Simulation summary

HfO2 in Pca21, vacancy of O, charge +1, spin 1/2, on the O site with 3 Hf at a mean 2.10 Å, about C1 symmetry, nucleus: O with 3 Hf at 2.05 to 2.14 Å, 3.24 Å from the atom with the most spin, mean of 2 alike / PBEsol on HSE06 geometries (remark: the electron may be partly the host's own) / isotropic hyperfine interaction with the oxygen-17 nucleus: -10.9 MHz / axial component of the ¹⁷O hyperfine tensor, (A∥ − A_iso)/2: -3.26 MHz / oxygen-17 quadrupole coupling constant (QCC): 0.98 MHz / net unpaired spin inside the atomic Voronoi polyhedron: 0.047 electrons
α-quartz SiO2, nitrogen at the oxygen position complexed with aluminum at the silicon position (N_O–Al_Si), charge 0, spin 1, about C1 symmetry, nucleus: O with 2 Si at 1.59 to 1.63 Å, 2.72 Å from the atom with the most spin / HSE / isotropic hyperfine interaction with the oxygen-17 nucleus: -2.65 MHz / axial component of the ¹⁷O hyperfine tensor, (A∥ − A_iso)/2: -1.05 MHz / oxygen-17 quadrupole coupling constant (QCC): -5.10 MHz / EFG asymmetry parameter η: 0.33 / net unpaired spin inside the atomic Voronoi polyhedron: 0.013 electrons / N_s↑ − N_s↓ in the atom's PAW sphere: 0.001 electrons